DFT results

When a Pnma SrNbO3(100)/P2/c YTaO4(001) stack is calculated with r2SCAN+rVV10 with HSE06 band edges (remark: this method failed a lab check: a barrier's change between two metals on one substrate), the n-type SBH is 0.69 eV and the p-type SBH is 4.94 eV. We ran r2SCAN+rVV10 with HSE06 band edges on P42/mnm SnO2(110) grown on P-4m2 Ga2AsP(100) [zincblende (110)] and found that its Ev(SnO2) - Ev(Ga2AsP) is -2.74 eV and its Ec(SnO2) - Ec(Ga2AsP) is -1.65 eV. We ran r2SCAN+rVV10 on I4/mcm Ni2B(101) on P63/mmc InGaO3(10-10) (remark: this method failed a lab check: work of separation) and found that its work of separation per unit area is 1.41 J m-2. When a film of I41/a SrWO4(001) on I-42m NiSi3P4(100) is calculated with r2SCAN+rVV10, the work of separation per unit area is 0.35 J m-2, the shortest interatomic distance across the interface is 2.99 Å and the interface dipole potential step ΔV is 0.35 eV.